DFT results

An O atom (bonded to 1 In and 3 Zn; 3.18 Å from the defect) at an O vacancy holding two H (charge +2; as one H on metal and a hydroxyl; the missing O was bonded to 2 In and 2 Zn; nearest metals Zn at 1.9 Å, Zn at 2.0 Å, In at 2.3 Å, In at 2.7 Å and Ga at 3.5 Å) in amorphous InGaZnO4 of low density (5.24 g/cm³) was studied in LAK on r2SCAN geometries (remark: such values missed their lab check; a learned potential made the glass), where its quadrupole coupling C_Q of ¹⁷O equals 2.43 MHz.
the selenium–zirconium neutral-atom pair in isolation (lowest electronic state found, classical scattering, repulsive part of the potential, vs. center-of-mass energy) was studied in scalar-relativistic LDA (remark: not checked against measurements), where its momentum-transfer cross section (at 100 eV) equals 4.59 Å², its momentum-transfer cross section (at 300 eV) equals 2.83 Å², its momentum-transfer cross section (at 1000 eV) equals 1.50 Å² and its momentum-transfer cross section (at 3000 eV) equals 0.800 Å².
W(C6H6)2 adsorbed on Si-terminated tetragonal WSi2(112) was studied in RPBE//rev-vdW-DF2 (remark: the same calculation in rev-vdW-DF2 missed its lab check), where its adsorption energy (negative if bound) equals 0.06 eV and its formation energy (against W(s), CH4(g) and H2(g)) equals 16.96 eV.
Within r2SCAN, an O atom (neighbours Ga at 1.86 Å (which has 3 O), Ga at 1.88 Å (5 O), Ga at 1.91 Å (4 O); 2.6 Å from the defect) at an O vacancy holding one H (charge 0; as H on metal; the missing O was bonded to 3 Ga; nearest metals Ga at 1.9 Å, Ga at 2.0 Å, Ga at 3.0 Å, Ga at 3.0 Å and Ga at 3.0 Å) in amorphous Ga2O3 (remark: not checked against measurements; a learned potential made the glass; this form is never the stable one in HSE06) is found to have an isotropic ¹⁷O hyperfine coupling of -100 MHz, a principal ¹⁷O hyperfine value (smallest in size) of -89.0 MHz, a principal ¹⁷O hyperfine value (middle in size) of -89.0 MHz and a principal ¹⁷O hyperfine value (largest in size) of -123 MHz.
the reaction RhF6* + AlH3* → RhF5* + AlH3F* on Al/Rh-terminated RhAl(110) was studied in RPBE//rev-vdW-DF2 (remark: this method puts whole depositions too far uphill), where its reaction energy (each species adsorbed separately) equals -4.17 eV.
Within rev-vdW-DF2, SiH/Ir(111) (slab cell with a surface area of 1.03 nm²) is found to have a mean formation energy per adsorbate (1.0 per nm², against SiH4(g) and H2(g)) of -2.11 eV, a mean formation energy per adsorbate (3.9 per nm², against SiH4(g) and H2(g)) of -2.03 eV, a mean formation energy per adsorbate (5.8 per nm², against SiH4(g) and H2(g)) of -1.94 eV, a mean formation energy per adsorbate (7.8 per nm², against SiH4(g) and H2(g)) of -1.86 eV, a mean formation energy per adsorbate (9.7 per nm², against SiH4(g) and H2(g)) of -1.66 eV and a mean formation energy per adsorbate (10.7 per nm², against SiH4(g) and H2(g)) of -1.53 eV.
Within r2SCAN, SiC [P63mc] (4H polytype, in shear on (11-22) along [11-2-3], other stresses relaxed) is found to have a strain normal to the plane (at 21% shear strain) of 0.1 %, a strain normal to the plane (at 24.5% shear strain) of 0.9 %, a strain normal to the plane (at 28% shear strain) of 2.0 %, a strain normal to the plane (at 29.8% shear strain) of 3.6 %, a strain normal to the plane (at 31.5% shear strain) of 4.9 % and a strain normal to the plane (at 33.2% shear strain) of 7.0 %.
An N atom (in C2H6N; bonded to 2 C, and to Si of the surface) of the adsorbed product of the step HfCp(NMe2)3 → Hf(C5H5)(NMe2)2* + NMe2* on clean Si(100)-p(2×2) surface with asymmetric dimers (adsorbed at a surface density of 0.85 × 10¹⁴ per cm²) was studied in r2SCAN ΔSCF on r2SCAN+rVV10 geometries (remark: its lab check passed, but had no case like this; the product may have lower forms), where its core-level N 1s binding energy (from the vacuum level of the adsorbate-free surface, calibrated to one measured line) equals 403.13 eV.